Calculated properties

formula	space group	case	theory	remark	result
amorphous InGaZnO_x (In/Ga/Zn molar ratio 4/1/1)	-	O atom (bonded to 2 In and 1 Zn at 1.86 to 2.15 Å), pristine structure from quench run 6	r2SCAN with semicore states	such values missed their lab check; a learned potential made the glass	¹⁷O NMR quadrupolar coupling parameter C_Q 4.56 MHz
amorphous Ga-Zn oxide (Ga:Zn = 1:5)	-	O atom (bonded to 1 Ga and 2 Zn; 3.29 Å from the defect) at interstitial H (charge +1; as a hydroxyl; nearest metals Zn at 2.5 Å, Zn at 2.5 Å, Ga at 2.7 Å, Zn at 2.9 Å and Zn at 3.3 Å)	LAK on r2SCAN geometries	such values missed their lab check; a learned potential made the glass	¹⁷O NMR quadrupolar coupling parameter C_Q 5.05 MHz
amorphous InGaZnO_x (In/Ga/Zn molar ratio 4/2/3)	-	O atom (bonded to 3 In and 1 Zn; 3.39 Å from the defect) at interstitial H (charge +1; as a hydroxyl; nearest metals In at 2.6 Å, In at 2.7 Å, In at 2.8 Å, In at 2.9 Å and Ga at 3.1 Å)	DFT-r2SCAN	not checked against measurements; a learned potential made the glass; without the cell's charged background, about 0.2 eV higher per unit of positive charge; with the core hole its sign may differ	initial-state O 1s binding energy relative to the average for oxygen in the defect-free film 0.41 eV; initial-state chemical shift of the O 1s XPS binding energy from the same atom's defect-free value 0.11 eV
β-Ga2O3	C2/m	(Li(Ga)–Li(i)) defect complex, charge -1, on the Ga site with 6 O at 1.94 to 2.08 Å, atom: O with 2 Ga at 1.79 Å and 1 Li at 1.83 Å, 1.8 Å from the defect	PBEsol ΔSCF on r2SCAN geometries	such values missed their lab check	O 1s XPS chemical shift vs. the equivalent site in the defect-free crystal -1.21 eV; O 1s core-level binding energy shift relative to the average over O sites in the perfect crystal -1.10 eV
hydroxylated alpha-Al2O3 (0001) carrying 15.3 × 10¹⁴ bridging OH/cm²	-	band of the bend of OH bonded to two Al (the 2nd highest in wavenumber of 3 such; 2 modes per cell) at the reacting site after the step O-H* + SiMe3(NMe2) → O-SiMe3* + HNMe2, 1.4 nm² surface cell	r2SCAN+rVV10	the product may have lower forms; less sure, as it couples to atoms that were held	assigned motion's contribution to the vibrational band 80 %
β-Si3N4(0001) with 6.0 NH2 and 6.0 NH per nm²	-	reaction N-H* + AlMeCl2 → N-AlCl2* + CH4 (first ligand exchange), 1.50 nm² cell	rev-vdW-DF2//r2SCAN+rVV10	not checked against measurements	adsorption energy prior to reaction (negative values indicate binding) -1.91 eV; energy of reaction ΔE_r (reactants and products both separated) -1.26 eV; overall reaction energy at the most favourable site found (isolated reactants → isolated products) -2.32 eV; E(adsorbed products before desorption) − E(separated reactants) -1.40 eV; desorption energy of the gas-phase product 0.14 eV
a single Co adatom on Cu(100) with Au in a quarter of its top layer	-	-	DFT-PBEsol	the same calculation in r2SCAN+rVV10 missed its lab check on metal adatoms; the added element's arrangement is assumed	adatom adsorption energy, E_ads = E(slab+atom) − E(slab) − E(atom) -3.605 eV
ordered Hf0.5Zr0.5O2	Pc	(La(Hf)–Ta(Hf)) defect complex, polar orthorhombic phase, Hf and Zr in alternate (001) planes, charge +1, spin 1/2, about C1 symmetry, nucleus: O with 1 O at 2.08 Å, 2 Hf at 2.21 to 2.25 Å and 2 Zr at 2.22 to 2.33 Å, 2.08 Å from the atom with the most spin	DFT-HSE06	a lower, rearranged state exists	¹⁷O A-tensor eigenvalue of smallest magnitude -4.12 MHz; intermediate-magnitude principal value of the ¹⁷O hyperfine tensor -4.56 MHz; principal component of A(¹⁷O) with the largest absolute value -203 MHz; core contribution to the ¹⁷O Fermi contact term 56.7 MHz